First-principles data

HSE06+D3(BJ) gives a 2D form of At$_{2}$Br (space group #5) (1 layer) (remark: doubtful: it includes the strain energy of another functional's geometry) a formation energy of -0.25 eV atom⁻¹.